amorphous In-Ga-Zn oxide (In:Ga:Zn = 1:3:2), In atom (bonded to 5 O at 2.07 to 2.19 Å), defect-free, quenched sample 1 by HSE06 on r2SCAN geometries (remark: such values missed their lab check, which had only other elements; a learned potential made the glass; the sign means little, as η is near 1) -> C_Q(¹¹⁵In) 230 MHz
water-induced Si–N bond scission in aqueous Si(OH)3-N(CH3)2 (a molecular model of SiCN), 3 further explicit waters, in pure water, associative path by ωB97M-V/SMD//B3LYP-D4 (remark: this method missed its lab check; ωB97M-V's Si-N barriers are far below those from measured etch rates) -> gas-phase ΔEel part of the activation Gibbs energy at 25 °C -21.1 kJ mol⁻¹, ΔΔG‡_solv (continuum model, 25 °C) 9.7 kJ mol⁻¹, ZPE contribution to ΔG‡ at 25 °C 11.4 kJ mol⁻¹, thermal enthalpy term in the activation free energy at 25 °C -5.3 kJ mol⁻¹, entropy correction (-TΔS) to the Gibbs activation energy at 25 °C 54.3 kJ mol⁻¹
monoclinic (P21/c) ZrO2 with Y on 12.5% and Ce on 6.25% of cation sites and compensating vacancies on 3.12% of O sites, stress-free, one quasi-random Zr26Y4Ce2O62 cell by DFT-LDA -> mean static k value at fixed strain 19.8, smallest principal value of εr^S (static) 18.0, second-largest principal static permittivity at constant strain 19.7, highest principal component of the static clamped-strain permittivity 21.9
dangling bond on an N atom bonded to two Si, near the Si2N2O–Si(001) interface, 4.7 Å into the amorphous Si2N2O from interface 2, Fermi level at the VBM of Si, against H2 molecules by HISS (remark: one site in one model; not checked against measurements) -> defect formation energy at charge 0, measured from the H-passivated configuration of the site 2.93 eV, defect formation energy at charge -1, measured from the H-passivated configuration of the site 2.85 eV
gaseous ReBr4 by PBE0-D3(BJ) (remark: a ground state's spin is unsure) -> total dipole moment 0.00 D, energy of the highest occupied molecular orbital -6.70 eV, theoretical ε_LUMO − ε_HOMO 2.89 eV, ZPE correction to the electronic energy 8.3 kJ mol⁻¹, standard molar entropy S°_m(298 K) 425 J/(mol K), harmonic wavenumber of the strongest infrared band 263 cm⁻¹
P in place of one Sc atom 4.9 Å below the Al/Sc-terminated Al3Sc(111) surface, P relaxes off the site by rev-vdW-DF2 -> P z-coordinate relative to the top atoms of the clean slab (positive towards vacuum) -4.24 Å, shift of P from its lattice site 1.03 Å, P–Al nearest-neighbour distance 2.40 Å, Bader charge on P -2.19 e, maximum host-atom displacement 0.20 Å
wurtzite GaN [P63mc], Fe on Ga's site next to a vacancy of Ga, charge -2, spin 3, about C1 symmetry, nucleus: Ga with 4 N at 1.92 to 1.96 Å, 5.54 Å from the atom with the most spin by r2SCAN on HSE06 geometries -> e²qQ/h for ⁶⁹Ga 13.7 MHz, net unpaired spin inside the atomic Voronoi polyhedron -0.007 electrons
α-AlF3(11-20), ligand transfer F* + HCl → Cl* + HF, which hands Cl to a top Al atom (originally bonded to 5 F), 1.39 nm² cell by RPBE//r2SCAN+rVV10 (remark: r2SCAN+rVV10 missed its lab check on barriers; a lower path may exist) -> barrier height measured from the adsorbed state 0.47 eV, energy of the TS referenced to the separated reactants 0.22 eV, reverse activation barrier relative to the adsorbed products 0.50 eV, max_(i<j) (Ej − Ei) along the reaction path, including desorption 0.66 eV
gas-phase dissociative ionization e⁻ + HfCl2(OMe) → HfCl(OMe)⁺ + Cl + 2 e⁻ by PBE0-D3(BJ)//ωB97X-D3(BJ) (remark: not checked against measurements) -> 0 K thermochemical threshold energy 11.91 eV
SiO2 on Si(001) (model 4), model's 7 Si atoms bonded to two O and two Si in the Si in a stack by PBEsol on HSE06 geometries (remark: atoms' shifts narrowly missed their lab check; one small model of the interface; the frozen core made Si's shifts 12% too large in test molecules) -> mean initial-state Si 2p core-level shift (CLS), referenced to the average BE inside the Si 0.86 eV, min. initial-state Si 2p CLS (vs. Si interior average) 0.59 eV, maximum initial-state Si 2p CLS with respect to the Si-interior average 1.02 eV
gaseous MoF2, name: molybdenum difluoride by ωB97M-V without VV10//ωB97X-D3(BJ) (remark: not checked against measurements) -> mean static electronic polarisability 6.54 Å³
gaseous InCl2(OH), name: dichloro(hydroxo)indium by ωB97X-D3(BJ) -> E_ZPE 0.422 eV, min. harmonic vib. freq. 90 cm⁻¹, highest ν_harm 3887 cm⁻¹
K–Tc pair (neutral atoms, isolated), lowest electronic state found, relative to the separate atoms by scalar-relativistic PBE0 (remark: not checked against measurements) -> interatomic potential at 0.6 Å 841.2 eV, interatomic potential at 0.7 Å 510.0 eV, interatomic potential at 0.8 Å 308.0 eV, interatomic potential at 0.9 Å 187.0 eV, interatomic potential at 1 Å 118.2 eV, interatomic potential at 1.1 Å 76.34 eV
c-In2O3, technetium substituting for indium (Tc(In)), in its lowest form at each charge by HSE06 hybrid DFT (remark: the supercell may bias an open shell's anisotropy; not checked against measurements) -> formation energy change ΔE_form at the VBM for defect charge +2 and a -1.5% hydrostatic change in cell volume -62 meV, formation energy change ΔE_form at the VBM for defect charge +2 and a +1.5% hydrostatic change in cell volume 58 meV, formation energy shift for q = +2 at EF = EV under -2% in-plane biaxial strain on (001), energetically preferred orientation -36 meV, formation energy shift for q = +2 at EF = EV under +2% in-plane biaxial strain on (001), energetically preferred orientation 114 meV, formation energy at -1% strain under [110] uniaxial stress relative to the unstrained crystal, charge state +2, energetically most favourable orientation, Fermi level at the valence band maximum -7 meV, formation energy at +1% strain under [110] uniaxial stress relative to the unstrained crystal, charge state +2, energetically most favourable orientation, Fermi level at the valence band maximum 16 meV
Yb-doped antipolar orthorhombic Pbca ZrO2 with 18.8% Yb on the cation sites and 4.69% charge-compensating O vacancies on the O sites, stress-free, one quasi-random Zr26Yb6O61 cell by r2SCAN+rVV10 (remark: a more distorted form of the stress-free antipolar phase is lower) -> effective coordination number of Yb 6.4, average bond length of Yb 2.248 Å, effective coordination number of Zr 6.6, average bond length of Zr 2.142 Å, effective coordination number of O 3.4, average bond length of O 2.158 Å
HfCl4 on a TiN(111) slab whose next N layer is fully exchanged for F, coverage 1.08 per nm², intact by r2SCAN+rVV10 (remark: an idealized termination; at best metastable, as a reacted form is lower in r2SCAN+rVV10) -> E_def(surface) 0.01 eV, deformation energy of the adsorbate 0.01 eV, interaction energy of the deformed adsorbate and surface -0.46 eV, change in nonlocal dispersion energy on adsorption -0.35 eV, change in zero-point energy upon adsorption 0.01 eV, maximum harmonic frequency of the adsorbate 399 cm⁻¹